[r2SCAN-D4//ωB97X-D3(BJ)] ion-pair process e⁻ + Mn(CF₃)(CO)₅ → [Mn(CF₃)(CO)₄]⁻ + [CO]⁺ + e⁻ (gas phase) (remark: not checked against measurements): reaction threshold energy from thermochemistry at 0 K = 12.71 eV
[G0W0@ωB97X-D3(BJ)//ωB97X-D3(BJ)] gaseous SiCl2(thf), name: dichloro(tetrahydrofuran)silicon: binding energy of the occupied level numbered 1 from the HOMO, degenerate sets counted once = 8.5 eV, binding energy of the occupied level numbered 2 from the HOMO, degenerate sets counted once = 10.7 eV, binding energy of the occupied level numbered 3 from the HOMO, degenerate sets counted once = 11.1 eV, binding energy of the occupied level numbered 4 from the HOMO, degenerate sets counted once = 11.4 eV, binding energy of the occupied level numbered 5 from the HOMO, degenerate sets counted once = 11.9 eV, binding energy of the occupied level numbered 6 from the HOMO, degenerate sets counted once = 11.9 eV